First-principles data

Al2AsSb (space group #156) by PET-OMat-S (machine-learned potential) => shear modulus (Hill average) 31.91 GPa, Young's modulus (Hill average) 80.62 GPa, elastic constant C11 102.1 GPa, elastic constant C12 38.03 GPa, elastic constant C13 28.51 GPa, elastic constant C33 116.8 GPa
2H-GaAs, constrained to the AlAs lattice by GFN1-xTB (tight binding) => shear modulus (Hill average) 32.24 GPa, Young's modulus (Hill average) 87.00 GPa, elastic constant C11 143.6 GPa, elastic constant C12 79.45 GPa, elastic constant C13 61.55 GPa, elastic constant C33 173.6 GPa [experiment: unstrained GaAs (F-43m): Young's modulus = 116 GPa; unstrained GaAs (zincblende, F-43m): shear modulus = 48.8 GPa (isotropic polycrystal average)]
Pt7Ni (space group #10) by MACE-MPA-0 (machine-learned potential) => shear modulus (Hill average) 61.55 GPa, Young's modulus (Hill average) 170.5 GPa, Poisson's ratio (Hill average) 0.385, longitudinal speed of sound in a polycrystal 4.117 km/s, transverse speed of sound in a polycrystal 1.780 km/s, elastic Debye temperature 241.6 K
YB6 (space group #221) by AM05 (remark: doubtful) => shear modulus (Hill average) 79.77 GPa, elastic constant C44 33.93 GPa, Poisson's ratio (Hill average) 0.304, longitudinal speed of sound in a polycrystal 8.673 km/s, transverse speed of sound in a polycrystal 4.601 km/s, elastic Debye temperature 718.3 K [experiment: Debye temperature = 922 K]
Li2Se (space group Fm-3m) by LDA => shear modulus (Hill average) 29.29 GPa, Young's modulus (Hill average) 70.16 GPa, elastic constant C11 73.67 GPa, elastic constant C12 21.20 GPa, elastic constant C44 31.52 GPa
GaBP2 (space group #115) by PBEsol => shear modulus (Hill average) 83.70 GPa, Young's modulus (Hill average) 202.7 GPa, elastic constant C11 233.0 GPa, elastic constant C12 35.03 GPa, elastic constant C13 72.58 GPa
Fe2CoPd (space group #160) by EAM (force field) => shear modulus (Hill average) 48.36 GPa, Young's modulus (Hill average) 130.8 GPa, elastic constant C11 240.1 GPa, elastic constant C12 114.4 GPa, elastic constant C13 89.70 GPa, elastic constant C33 257.1 GPa
In5GaP5Sb (space group P3m1), on the lattice of In5GaAs5Sb by r²SCAN => shear modulus (Hill average) 29.64 GPa, Young's modulus (Hill average) 71.84 GPa, elastic constant C11 82.04 GPa, elastic constant C12 24.65 GPa, elastic constant C13 14.95 GPa, elastic constant C33 101.2 GPa
CoNi3 (space group #166) by EAM (force field) => shear modulus (Hill average) 31.97 GPa, Young's modulus (Hill average) 90.62 GPa, elastic constant C11 262.6 GPa, elastic constant C12 162.0 GPa, elastic constant C13 104.1 GPa, elastic constant C33 385.6 GPa
Ga7AlSb2As6 (space group #146) by PET-OMAD-S (machine-learned potential) => shear modulus (Hill average) 32.40 GPa, Young's modulus (Hill average) 81.58 GPa, elastic constant C11 100.7 GPa, elastic constant C12 32.99 GPa, elastic constant C13 35.93 GPa, elastic constant C33 95.93 GPa
ZrTaSi2 (space group #166) by PET-MAD-S 1.6 (machine-learned potential) => shear modulus (Hill average) 54.80 GPa, Young's modulus (Hill average) 145.3 GPa, elastic constant C11 213.3 GPa, elastic constant C12 78.87 GPa, elastic constant C13 122.3 GPa, elastic constant C33 177.6 GPa
wurtzite InP (space group P63mc) by r2SCAN+D3(BJ) => shear modulus (Hill average) 34.23 GPa, Young's modulus (Hill average) 88.54 GPa, elastic constant C11 120.8 GPa, elastic constant C12 52.57 GPa, elastic constant C13 38.79 GPa [experiment: InP (F-43m): Young's modulus = 86 GPa; InP (zincblende, F-43m): shear modulus = 36.5 GPa (isotropic polycrystal average)]